First-principles data

crystal & symmetry & functional & remark & result \\
\hline
ordered CuSn$_{0.5}$Si$_{0.5}$H$_{6}$ & P$\bar{1}$, no. 2 & SevenNet-0 (machine-learned potential) & - & lowest optical phonon frequency at Γ (imaginary shown as negative) 22.56 1/cm \\
V$_{4}$FeZn & P4/mmm, no. 123 & MACE-MPA-0 (machine-learned potential) & - & lowest optical phonon frequency at Γ (imaginary shown as negative) 97.51 1/cm \\
MgTl$_{2}$Se$_{4}$ & P$\bar{4}$2m, no. 111 & DFT-PBEsol & - & lowest optical phonon frequency at Γ (imaginary shown as negative) 34.97 1/cm \\
Be3HgS4 & P-43m & DFT-PBEsol & - & lowest optical phonon frequency at Γ (imaginary shown as negative) 86.35 1/cm; average ε$_{∞}$ 6.462; n$_{∞}$ (orientational average) 2.542; linear birefringence (e-ray index minus o-ray index) 0.000 \\
La$_{2}$CoLiC & P4/mmm, no. 123 & DFT-HSE06 & - & lowest optical phonon frequency at Γ (imaginary shown as negative) 41.30 1/cm \\
In$_{4}$B$_{2}$P$_{3}$As$_{3}$ & P3m1, no. 156 & DFT-PBEsol & - & lowest optical phonon frequency at Γ (imaginary shown as negative) 27.55 1/cm \\
Mn$_{5}$In$_{2}$Al & I4/mmm, no. 139 & MACE-MPA-0 (machine-learned potential) & doubtful: it relaxed to a cell whose proportions differ from the given one's by over 8% & lowest optical phonon frequency at Γ (imaginary shown as negative) 100.3 1/cm \\
Fe$_{3}$Co$_{3}$Pt$_{2}$ & Pmm2, no. 25 & MACE-MPA-0 (machine-learned potential) & - & lowest optical phonon frequency at Γ (imaginary shown as negative) 54.87 1/cm \\
BaPbCl & R$\bar{3}$m, no. 166 & rev-vdW-DF2 & - & lowest optical phonon frequency at Γ (imaginary shown as negative) 55.85 1/cm \\
MgPb$_{5}$Se$_{2}$Te$_{4}$ & P3m1, no. 156 & GAM & - & lowest optical phonon frequency at Γ (imaginary shown as negative) 10.97 1/cm \\
Fe$_{6}$IrAl & R$\bar{3}$m, no. 166 & PET-OMat-S (machine-learned potential) & - & lowest optical phonon frequency at Γ (imaginary shown as negative) 115.7 1/cm \\
AuCu$_{6}$In & P$\bar{6}$m2, no. 187 & PET-OMat-S (machine-learned potential) & - & lowest optical phonon frequency at Γ (imaginary shown as negative) 45.21 1/cm \\